First-principles data

1. rhombohedral U3PaRb4S8 (space group R-3m, no. 166): r2SCAN+rVV10 volume 27.8 Å³ per atom
2. monoclinic ZnAg5Mg6 (space group P2/m, no. 10): DFT-r2SCAN volume 17.9 Å³ per atom
3. hexagonal PtTi6As2 (space group P-62m, no. 189): DFT-r2SCAN volume 16.3 Å³ per atom
4. orthorhombic Ga2Zn3Au8 (space group Cmmm, no. 65): DFT-r2SCAN volume 17.8 Å³ per atom